First-principles data

- 4H-SiC (P63mc), Cu on Si's site, 4H polytype, charge -1, spin 1, on the hexagonal site of Si, about C3v symmetry, nucleus: C with 4 Si at 1.88 to 1.89 Å, 4.8 Å from the atom with the most spin, mean of 3 alike: hybrid DFT (HSE06) (remark: not fully relaxed) isotropic ¹³C hyperfine coupling constant 2.61 MHz, anisotropic ¹³C HFC A_aniso (A∥ = A_iso + 2A_aniso) 0.89 MHz, spin-up minus spin-down electron count in the atom's Voronoi cell 0.014 electrons, atomic s spin population ρs (PAW sphere) 0.001 electrons, p-orbital spin population in the atom's PAW sphere 0.008 electrons